First-principles data

AsBr₂Y₂ (space group R3̄m), spin-orbit: if heavy by DFT-r2SCAN => phonon-limited resistivity at 300 K along the best direction in r2SCAN, with any correction for spin-orbit coupling 23.37 μΩ cm, ratio of the highest to the lowest resistivity by direction in r2SCAN, with any correction for spin-orbit coupling 262.62, phonon-limited resistivity at 77 K by Ziman's formula in r2SCAN, with any correction for spin-orbit coupling 5.85 μΩ cm, rise of the phonon-limited resistivity with temperature at 300 K in r2SCAN, with any correction for spin-orbit coupling 0.357 % per K, Drude lifetime of the electrons at 300 K in r2SCAN, with any correction for spin-orbit coupling 13.3 fs, plasma energy in r2SCAN, with any correction for spin-orbit coupling 3.24 eV
tin niobate (SnNb₂O₆) (space group C2/c) by r2SCANh => energy of formation -2.59 eV per atom
Fe4RhSn (space group P4/mmm) by DFT-r2SCAN => density 9.11 g/cm³, energy above competing phases 216 meV/atom, cohesive energy 4.51 eV/atom, states at Fermi level 0.55 per eV per atom
Co₄MgTi₃ (space group Im3̄m) by DFT-r2SCAN => volume 13.2 Å³ per atom
(101̄0)-oriented Ni3Sn-type InTi₃ surface by DFT-r2SCAN => work function 4.22 eV
ordered CuInSe₁.₅S₀.₅ (space group C2), temperature: 300, mass of: Se, mass: 127.6 by Boltzmann equation in r2SCAN+rVV10, with Se's mass set to 127.6 => share of the lattice thermal conductivity that is tunnelling between modes at 300 K by the Boltzmann equation in r2SCAN, with one element's mass changed 1.40 %, share of the heat-carrying phonons' scattering that is by four-phonon collisions at 300 K by the Boltzmann equation in r2SCAN, with one element's mass changed 18.5 %, free path beyond which half of the heat is carried at 300 K by the Boltzmann equation in r2SCAN, with one element's mass changed 112.8 nm, lattice thermal conductivity along a at 300 K by the Boltzmann equation in r2SCAN, with one element's mass changed 5.68 W/(m K), lattice thermal conductivity along b at 300 K by the Boltzmann equation in r2SCAN, with one element's mass changed 5.37 W/(m K), lattice thermal conductivity along c at 300 K by the Boltzmann equation in r2SCAN, with one element's mass changed 5.59 W/(m K)
Li4MnSn2Se7 (space group Cc), (33-2) surface by DFT-r2SCAN => surface energy 0.37 J/m²
Cu2BeSiTe4 (space group I-4) by r2SCAN+rVV10 => density 5.66 g/cm³, energy above competing phases 7 meV/atom, cohesive energy 3.55 eV/atom